First-principles data

| Formula | Symmetry | System | Theory | Remark | Result |
|---|---|---|---|---|---|
| Cd1 Cu2 Ge1 S3 Se1 | #8 | point defect Mgᵢ | the study of a defect (r2SCAN, against HSE06's band edges) | - | defect formation energy at mid-gap under the most favorable growth conditions 3.10 eV; formation energy of the interstitial with the Fermi level at midgap, referenced to the pure element 0.23 eV |
| hexagonal Bi2Ge2Te5 | P-3m1 | - | r2SCAN+rVV10 | - | bulk elastic modulus 35 GPa |
| ZnAl2SiN4 | I-42m | (101) surface | r2SCAN | - | E_surf 3.0 J m-2 |
| Ca2 Si3 Zn1 | #69 | - | r2SCAN | - | modulus of rigidity 49 GPa; modulus of elasticity in tension 119 GPa |
| Hf1 N5 Sc4 | #71 | point defect Clᵢ | r2SCAN | with one N atom pushed out of its site | ΔV_rel(Cl_i) 22.0 Å^3 |
| tantalum diphosphide | #12 | - | r2SCAN | - | modulus of rigidity 122 GPa; modulus of elasticity in tension 297 GPa |
| Zr2ReIn | P4/mmm | - | r2SCAN, at 300 K with vibrations | - | r2SCAN volume at room temperature including vibrational effects 20.17 Å^3/atom |
| In3 Sb3 Sc10 | #189 | - | r2SCAN | - | E_f -0.7 eV per atom |
| AgZnGaSe3 | I-42d | (110) surface | r2SCAN | - | ionization potential 5.9 eV |
| C1 Li2 Ni2 | #123 | - | r2SCAN+rVV10 | - | E_f 0.0 eV per atom |
| hafnium diselenide | #227 | (100) surface | PET-MAD, on structures that it relaxed and DFT didn't | on (100), nearest to Hf and Se | Ea(H₂(g) dissociative adsorption, MLIP//MLIP) 0.72 eV; ΔE‡(H₂* dissociation, MLIP//MLIP) 0.89 eV; transition-state energy ETS for dissociative adsorption of H₂ (ML force field for both relaxation and energies) 0.72 eV; MLIP energy of adjacent coadsorbed H₂ fragments (MLIP-relaxed structures) 0.70 eV |
| Be5 Ti4 Zr1 | #123 | - | r2SCAN | - | E_f -0.1 eV per atom |
| Ge1 O9 V3 | #9 | - | r2SCAN+U | - | ρ_calc 3.24 g/cm3; ΔE vs. competing phases 54 meV atom⁻¹ |
| Bi2 Ir1 | #14 | - | r2SCAN+rVV10 | - | bulk elastic modulus 108 GPa |
| Br6 Cu2 Mo1 | #12 | - | r2SCAN+rVV10 | - | interlayer sliding barrier 1.62 meV/Å² |
| Ce1 Cr1 F6 | #149 | - | r2SCAN+U | - | volume per atom 15 Å^3/atom |
| ZnSnNb2O8 | C2/c | - | r2SCAN | - | E_f -2.4 eV per atom |
| In1 Se3 Si1 | #162 | - | optB86b-vdW | - | computed bandgap energy 0.7 eV |
| cesium hexabromotungstate(V) | #119 | - | r2SCAN | - | E_f -1.0 eV per atom |
| Ge1 Mg1 Na2 Te4 | #121 | - | HSE06 | - | computed bandgap energy 0.9 eV |
| Ge1 Y2 | #189 | (101̄0) surface | RPBE | - | RPBE adsorption energy of N -2.67 eV |
| Cu2HgSnTe2S2 | P1 | - | r2SCAN+rVV10 | - | modulus of rigidity 22 GPa; modulus of elasticity in tension 60 GPa |
| Ga6 Pd1 | #63 | - | r2SCAN | - | modulus of rigidity 12 GPa; modulus of elasticity in tension 33 GPa |
| LaCu4Al2 | Pnma | - | r2SCAN | - | E_f -0.3 eV per atom |